The reaction O-H* + HfCl4 → O-HfCl3* + HCl at a full inhibitor layer of butanethiol (bound by BuSH + NH2* → C4H9S* + NH3; 3.8 per nm²) on aminated m-HfO$_2$(001) with 3.8 bridging NH$_2$/nm² and 3.8 bridging OH/nm² (in-plane cell area 1.06 nm²) was studied in r²SCAN+rVV10 (remark: not checked against measurements; other bonds change too; the slab has a lower form), where its reaction energy from the separated reactants to the separated products equals -0.04 eV.

The reaction Si2Cl6 → Si(SiCl3)Cl2* + Cl* at a full inhibitor layer of aniline (bound by aniline → C6H6N* + ½ H2; 4.5 per nm²), less one molecule per cell, on bare TiN(100) (1.78 nm² cell) was studied in rev-vdW-DF2//r²SCAN+rVV10 (remark: not checked against measurements), where its ΔE$_{rxn}$ (separated reactants → adsorbed products) equals -1.18 eV.

Within HSE06-D3(BJ)//r²SCAN+rVV10 with a ωB97M-V cluster correction, the reaction Cl* + Hf(NEtMe)4 → NEtMe* + HfCl(NEtMe)3 (Hf(NEtMe)4 = tetrakis(ethylmethylamido)hafnium) on Cl-passivated Si(100)-2×1 with each dimer atom bonded to one Cl (in-plane cell area 1.18 nm²) (remark: not checked against measurements) is found to have a reaction energy from the separated reactants to the separated products of -0.76 eV.

Within HSE06-D3(BJ)//r²SCAN+rVV10, the reaction N-H* + RuCp2 → N-Ru(C5H5)* + CpH (RuCp2 = bis(cyclopentadienyl)ruthenium) on (0001) surface of β-Si$_3$N$_4$ bearing 6.0 chlorine atoms and 6.0 NH groups per square nanometer (in-plane cell area 1.50 nm²) (remark: not checked against measurements) is found to have a reaction energy from the separated reactants to the separated products of 3.09 eV.

The reaction O-H* + Mo(MeCp)(CO)2(NO) → O-Mo(CO)2(NO)* + MeCpH (Mo(MeCp)(CO)2(NO) = dicarbonyl(methylcyclopentadienyl)(nitrosyl)molybdenum) on amorphous MoO$_3$ with an OH density of 4.1 nm⁻², as a model of native Mo oxide (in-plane cell area 1.46 nm²) was studied in r²SCAN+rVV10 (remark: not checked against measurements; a structure isn't fully relaxed; one patch of a glass that a learned potential made), where its reaction energy from the separated reactants to the separated products equals -0.13 eV and its by-product desorption energy equals 0.85 eV.

Within rev-vdW-DF2//r²SCAN+rVV10, the reaction Mn(EtCp)2 → C14H17Mn* + H* (by C-H scission; Mn(EtCp)2 = bis(ethylcyclopentadienyl)manganese) on bare Ru(0001) (1.01 nm² cell) (remark: not checked against measurements; other bonds change too; the gas's spin state is unsure) is found to have an annealed-surface reaction energy, separated reactants to adsorbed products of -4.85 eV.

The reaction [C7H5O2]* + MoO2Cl2 → Cl* + [C7H5O2]MoO2Cl at a full inhibitor layer of benzoic acid (bound by PhCOOH + OH* → C7H5O2* + H2O; 3.4 per nm²), less one molecule per cell, on amorphous SiO$_2$ with 4.1 OH/nm² (in-plane cell area 1.45 nm²) was studied in rev-vdW-DF2//r²SCAN+rVV10 (remark: not checked against measurements; one patch of a glass that a learned potential made; the slab has a lower form), where its reaction energy from the separated reactants to the separated products equals 0.62 eV.

The reaction Hf(MeCp)2Me(OMe) → Hf(MeCp)2(OMe)* + Me* (Hf(MeCp)2Me(OMe) = methoxo(methyl)bis(methylcyclopentadienyl)hafnium) at a full inhibitor layer of aniline (bound by aniline → C6H6N* + ½ H2; 2.7 per nm²), less one molecule per cell, on bare W(110) (1.48 nm² cell) was studied in r²SCAN+rVV10 (remark: not checked against measurements; a product has no bond to the surface, and might desorb), where its ΔE$_{rxn}$ (separated reactants → adsorbed products) equals -0.85 eV.

Within r²SCAN+rVV10, the reaction [C4H7O2]* + HfCl4 → Cl* + [C4H7O2]HfCl3* at a full inhibitor layer of butanoic acid (bound by nPrCOOH → C4H7O2* + ½ H2; 6.1 per nm²) on bare copper(111) (in-plane cell area 1.48 nm²) (remark: not checked against measurements) is found to have a ΔE$_{rxn}$ (separated reactants → adsorbed products) of -0.02 eV.

Within RPBE//r²SCAN+rVV10, the reaction Mo(PhEt)2 → C16H19Mo* + H* (by C-H scission; Mo(PhEt)2 = bis(ethylbenzene)molybdenum) on bare cobalt(0001) (in-plane cell area 1.47 nm²) (remark: not checked against measurements; a structure isn't fully relaxed) is found to have an annealed-surface reaction energy, separated reactants to adsorbed products of 0.99 eV.

The reaction C2H5O* + H2O → EtOH + OH* at a full inhibitor layer of ethanol (bound by EtOH + OH* → C2H5O* + H2O; 4.5 per nm²) on hydroxylated m-ZrO$_2$($\bar{1}$11) with 4.5 bridging OH/nm² (in-plane cell area 1.33 nm²) was studied in HSE06-D3(BJ)//r²SCAN+rVV10 (remark: r2SCAN+rVV10 missed its lab check on layers' densities and losses; other bonds change too), where its reaction energy from the separated reactants to the separated products equals 0.35 eV and its by-product desorption energy equals 0.74 eV.

The reaction C4H10O3P* + H* → C4H10 + HO3P* at a full inhibitor layer of butylphosphonic acid (bound by BuPO3H2 + OH* → PC4H10O3* + H2O; 1.4 per nm²) on W native oxide, modeled as a-WO$_3$ with 4.1 OH/nm² (in-plane cell area 1.46 nm²) was studied in HSE06-D3(BJ)//r²SCAN+rVV10 (remark: r2SCAN+rVV10 missed its lab check on layers' densities and losses; one patch of a glass that a learned potential made; other bonds change too), where its ΔE$_r$ (products adsorbed on the surface) equals 0.73 eV, its energy change of reaction, with the gaseous product released from the surface equals 1.18 eV and its by-product desorption energy equals 0.45 eV.